DFT-r2SCAN predicts that the v_Sc⁰ defect in tetragonal Ni4ScMg3 in P4/mmm (32-atom supercell, elemental reference states) has a formation enthalpy of 3.4 eV.
DFT-PBEsol predicts that the Cu_i⁰ defect in hexagonal Sn5Cu6Au in P-6m2 (36-atom supercell, elemental reference states) has a formation enthalpy of -0.8 eV.
r2SCAN+SOC gives the v_Ti⁰ defect (site 2 of 3) in rhombohedral Pt3Ti4 in R-3 (in the titanium-rich limit, using a cell of 28 atoms) (remark: doubtful: it includes the strain energy of another functional's geometry) a formation enthalpy of 1.6 eV.
DFT-r2SCAN predicts that the v_P⁰ defect (site 1 of 4) in rhombohedral GaIn2P3 in R3 (24-atom supercell, elemental reference states) (remark: doubtful) has a formation enthalpy of 2.4 eV.
PET-OMat-S (machine-learned potential) predicts that the Ni_i⁰ defect in monoclinic NiSrGe2 in P2/m (32-atom supercell, elemental reference states) has a formation enthalpy of 1.0 eV.
DFT-PBEsol gives a neutral Cu interstitial in Cs2Pt2NiSe4 in Fmmm (36-atom cell, from the pure elements) a formation enthalpy of 1.9 eV.
DFT-PBEsol gives the v_Se⁰ defect (site 1 of 2) in monoclinic Sn5Se4 in P21/c (in the tin-rich limit, using a cell of 36 atoms) a formation enthalpy of 0.7 eV.
DFT-r2SCAN gives the v_Na⁰ defect (site 1 of 2) in rhombohedral MnPbNa2Br6 in R3 (30-atom supercell, elemental reference states) a formation enthalpy of 3.8 eV.